DFT results

## Pb3Sn2S3Se2(110) surface (No. 107), 11.8 Å film
HSE06 results
electron affinity: 2.98 eV

## ZrNi4P2 (zirconium nickel phosphide) (No. 136), Nb_Zr center, 1 in 4
r2SCAN results
substitutional energy: 1.35 eV

## intermetallic La2Ag3CuAl4 (No. 115)
PET-MAD-S 1.6 (machine-learned potential) results
VRH shear modulus G: 31.84 GPa
E_VRH: 84.22 GPa
stiffness matrix element C11: 135.4 GPa
stiffness matrix element C12: 34.27 GPa
stiffness matrix element C13: 65.30 GPa
stiffness matrix element C33: 112.5 GPa

## La4Bi2AsN2 (C2/m)
BEEF-vdW results
remark: doubtful
density of electronic states g(E) within roughly 0.2 eV on either side of the Fermi level: 0.285 states/eV per atom